With PW91, we obtain for the TiCd (1 0 0) surface (P4/nmm) (10.0 Å thick film) (remark: doubtful: it includes the strain energy of another functional's geometry) a surface energy σ of 1.26 J m-2.

With GGA-PBEsol, we obtain for a neutral As vacancy in In2NAs (P-4m2) (32-atom cell) an average outward breathing displacement of the defect's nearest neighbours of -0.313 angstrom and a maximum atomic displacement in the host lattice of 0.492 angstrom.

With GGA-PBEsol, we obtain for the In2Ga3Sb5 (1 0 0) surface (Imm2) (4.4 Å thick film) a theoretical band gap of 0.97 eV. Experimentally, bulk Ga0.6In0.4Sb (alloy, F-43m) has a band gap of 0.4 eV (polycrystal, 300 K, electrical and optical).

With r²SCAN, we obtain for an Ag-for-Mg substitution (site 2 of 2) in Mg6AlSn (P-6m2) (sublattice concentration 1/18) a D(E) averaged from about 0.4 eV below to about 0.4 eV above EF of 0.380 states/eV per atom.